First-principles data

baddeleyite-type HfO2, calcium-on-hafnium substitution paired with a copper interstitial defect, charge 0, spin 1/2, about C1 symmetry, nucleus: Hf with 7 O at 2.00 to 2.27 Å, 3.74 Å from the atom with the most spin
functional: HSE06
remark: hardly checked against measurements for such a metal; the isotropic part lacks core polarization
A_iso(¹⁷⁷Hf): 4.19 MHz
¹⁷⁷Hf dipolar HFC A_dip (A∥ = A_iso + 2A_dip): 0.77 MHz

cubic diamond (C), aluminum on a lattice site paired with oxygen on a lattice site, q = 0, S = 1/2, approximate Cs symmetry
functional: PBEsol on HSE06 geometries
total spin population on the Al atoms: 0.01 electrons
total spin population on the C atoms: 0.90 electrons
total spin population on the O atoms: 0.09 electrons

the reaction SiH3CH3* → SiH2CH3* + H* on Si-terminated tetragonal MoSi2(112) precovered with 6.5 Br per nm², 1.24 nm² cell
functional: RPBE//rev-vdW-DF2
remark: not checked against measurements; the surface itself rearranges; the layer rearranges into a higher form than its reference, and a lower one may exist; the layer has a lower arrangement that the search missed
ΔE_rxn (species adsorbed separately): 0.62 eV

dissociation of BHN(C(CH3)(NCH3))(CH3)* into Me-amd* and BH* on Ru(10-11), Me-amd: N,N'-dimethylacetamidinate
functional: RPBE//rev-vdW-DF2
ETS − EIS, with the adsorbed reactant as initial state: 0.74 eV

InAlP2 (P-4m2) with Mg on 3.12% of the Al sites (3.4×10²⁰ cm⁻³), ordered alloy, periodic array of neutral dopants, at the undoped r2SCAN lattice, no spin-orbit coupling
functional: r2SCAN
remark: the same calculation in HSE06 missed its lab check
optical m* (undoped host, RBA, same hole density p): 0.589 m₀
unscreened Drude plasma frequency of the pure host with equivalent rigid-band hole doping: 0.893 eV

gas-phase protonolysis TS for Ga(CH3)3 + CH3SH → Ga(CH3S)(CH3)2 + CH4, on the singlet potential energy surface
functional: ωB97X-D3(BJ)
length of the Ga-C bond being cleaved: 2.17 angstrom
Mayer bond order for the Ga-C bond being cleaved: 0.62
length of the H-S bond being cleaved: 1.59 angstrom
Mayer bond order for the H-S bond being cleaved: 0.53
incipient Ga–S bond distance: 2.44 angstrom
MBO of the forming Ga–S bond: 0.54

Si vacancy near the interface in a HfO2/SiO2/Si(110) stack, 6.5 Å into the Si from interface 4, the lower (110) face of Si against SiO2, at a site bonded to 4 Si
functional: HSE06
remark: one site in one model; a nearby site is lower; a lower state of another sort isn't counted; this method missed its lab check
E(0/-1) − EV, with EV of Si: 0.70 eV
EC − Et (0/-1, Si): 0.42 eV
thermodynamic charge-state transition energy (0/-1) measured from the valence band top of amorphous HfO2: 3.27 eV
trap depth below the conduction band of amorphous HfO2, 0/-1 transition: 2.28 eV
thermodynamic charge-state transition energy (0/-1) measured from the valence band top of amorphous SiO2: 4.28 eV
trap depth below the conduction band of amorphous SiO2, 0/-1 transition: 3.19 eV

loss of one Br atom from adsorbed SiBr2CH3 to the Mo(110) surface, leaving SiBrCH3* and Br*
functional: rev-vdW-DF2
remark: not checked against measurements
ΔE_rxn (species adsorbed separately): -1.98 eV